{"compound": "NaPb3", "space_group": "Pm-3m", "system": "r2SCAN structure", "method": "r2SCAN meta-GGA", "resistivity–mean free path product, constant-λ approximation [×10⁻¹⁶ Ω m²]": 10.1}
{"compound": "B2OsSc", "space_group": "Pnma", "system": "r2SCAN structure, axes b < a < c", "method": "r2SCAN meta-GGA", "resistivity–mean free path product for transport along a, constant-λ approximation [×10⁻¹⁶ Ω m²]": 25.9, "b-axis ρ₀λ figure of merit in the constant-mean-free-path approximation [×10⁻¹⁶ Ω m²]": 31.1, "ρ₀λ product along c (constant mean free path approximation) [×10⁻¹⁶ Ω m²]": 34.5, "resistivity × mean free path (constant MFP, based on direction-averaged conductivity) [×10⁻¹⁶ Ω m²]": 30.1}
{"compound": "SbZr2", "space_group": "I4/mmm", "system": "r2SCAN structure", "method": "DFT (PBEsol)", "resistivity–mean free path product for transport along a, constant-λ approximation [×10⁻¹⁶ Ω m²]": 13.1, "ρ₀λ product along c (constant mean free path approximation) [×10⁻¹⁶ Ω m²]": 24.7, "resistivity × mean free path (constant MFP, based on direction-averaged conductivity) [×10⁻¹⁶ Ω m²]": 15.5}
{"compound": "D022 NbPd3", "method": "LAK", "remark": "not checked against measurements", "resistivity–mean free path product for transport along a, constant-λ approximation [×10⁻¹⁶ Ω m²]": 11.3, "ρ₀λ product along c (constant mean free path approximation) [×10⁻¹⁶ Ω m²]": 20.6, "direction-averaged ρ₀λ product (constant mean free path approximation) [×10⁻¹⁶ Ω m²]": 13.3}
{"compound": "Cu4NaSb2", "space_group": "R-3m", "system": "r2SCAN structure", "method": "r2SCAN+SOC", "resistivity–mean free path product for transport along a, constant-λ approximation [×10⁻¹⁶ Ω m²]": 14.2, "ρ₀λ product along c (constant mean free path approximation) [×10⁻¹⁶ Ω m²]": 770, "resistivity × mean free path (constant MFP, based on direction-averaged conductivity) [×10⁻¹⁶ Ω m²]": 21.1}
{"compound": "L21 CuNi2Sb", "system": "r2SCAN structure", "method": "LAK", "remark": "the lattice has imaginary phonons at 295 K in one or more functionals", "resistivity–mean free path product, constant-λ approximation [×10⁻¹⁶ Ω m²]": 7.58}
{"compound": "Rh2Ta", "space_group": "Pnma", "system": "r2SCAN structure, axes b < a < c", "method": "r2SCAN meta-GGA", "resistivity–mean free path product for transport along a, constant-λ approximation [×10⁻¹⁶ Ω m²]": 31.1, "b-axis ρ₀λ figure of merit in the constant-mean-free-path approximation [×10⁻¹⁶ Ω m²]": 25.1, "ρ₀λ product along c (constant mean free path approximation) [×10⁻¹⁶ Ω m²]": 18.0, "resistivity × mean free path (constant MFP, based on direction-averaged conductivity) [×10⁻¹⁶ Ω m²]": 23.5}
{"compound": "BGe3Nb5", "space_group": "P63/mcm", "system": "r2SCAN structure", "method": "LAK", "resistivity–mean free path product for transport along a, constant-λ approximation [×10⁻¹⁶ Ω m²]": 18.1, "ρ₀λ product along c (constant mean free path approximation) [×10⁻¹⁶ Ω m²]": 13.1, "resistivity × mean free path (constant MFP, based on direction-averaged conductivity) [×10⁻¹⁶ Ω m²]": 16.1}